Calculated properties

[r2SCAN+U] CdMnO3 (space group Pnma, No. 62): theoretical density = 6.94 g/cc, decomposition energy (negative if stable) = 83 meV/atom
[r2SCAN with independent particles and HSE06's gap, at long wavelengths] YAu8Sc7S16 (space group Pm, No. 6), gap: HSE06, wavelength: 589, thickness: 500: long-wavelength refractive index (IPA) = 2.77, static birefringence Δn (IPA) = 0.335